{"formula": "LuO3Y", "sg": "C2, no. 5", "xc": "r2SCAN", "Lu 5d PDOS per atom integrated over occupied states": 1.2, "mean energy of the filled lutetium 5d states measured from the valence band edge [eV]": -2.30, "Lu 4f PDOS per atom integrated over occupied states": 14, "mean energy of the filled lutetium 4f states measured from the valence band edge [eV]": -1.47, "Y 4d PDOS per atom integrated over occupied states": 1.2, "mean energy of the filled yttrium 4d states measured from the valence band edge [eV]": -2.30}
{"formula": "RhTe", "sg": "P63/mmc, no. 194", "xc": "r2SCAN", "L* value": 82, "colour parameter a*": -3, "b* value": 14, "C* (CIELAB color)": 14}
{"formula": "Sr2SiS4", "sg": "Pnma", "xc": "r2SCAN", "E above hull [meV/atom]": 46, "cohesion energy [eV/atom]": 4.64, "ρ [g/cm^3]": 3.22, "measured": "Sr2SiS4 (monoclinic, P21/m): density 3.23 g/cm³ (X-ray density)"}
{"formula": "Ge2Pt2U", "sg": "P4/nmm, no. 129", "xc": "r2SCAN", "enthalpy of formation [eV/atom]": -0.75}
{"formula": "NiIrSb", "sg": "P4/nmm", "xc": "HSE06", "theoretical energy gap including spin-orbit interaction [eV]": 0.00}
{"formula": "Cr2K2S6Sn", "sg": "C2/m, no. 12", "xc": "r2SCAN", "ΔE to next VB (same spin) [eV]": 0.00}
{"formula": "AlIr2Y2", "sg": "C2/c, no. 15", "xc": "r2SCAN", "ε″ (interband, 3 eV)": 14, "ε″ (interband, 5 eV)": 7.1}
{"formula": "Cl12Pb5Sn", "sg": "C2/m, no. 12", "xc": "r2SCAN+rVV10", "minimum tin–chlorine bond distance d_min [angstrom]": 2.87, "minimum lead–chlorine bond distance d_min [angstrom]": 2.91}